An O atom (neighbours Zn at 1.94 Å (which has 4 O), Zn at 2.04 Å (4 O), In at 2.16 Å (5 O), In at 2.17 Å (6 O); 3.98 Å from the defect) at an O vacancy (charge 0; the missing O was bonded to 1 In, 1 Ga and 1 Zn; nearest metals Zn at 1.6 Å, Ga at 1.9 Å, In at 1.9 Å, Ga at 2.6 Å and Ga at 3.0 Å) in amorphous InGaZnO4 (1 eV broadening, energy scale calibrated to ZnO's measured peak) was studied in r²SCAN with half a core hole (remark: such values missed their lab check; a learned potential made the glass), where its O K-edge XANES onset energy at σ = 0.25 Mb equals 531.53 eV, its intensity-weighted mean energy of the O K-edge absorption (528–548 eV) equals 538.90 eV, its photon energy of the 1st of 3 absorption maxima at the oxygen K edge equals 533.9 eV, its photon energy of O K-edge absorption peak 2 of 3 equals 538.4 eV and its photon energy at the 3rd of 3 O K-edge absorption maxima equals 542.0 eV.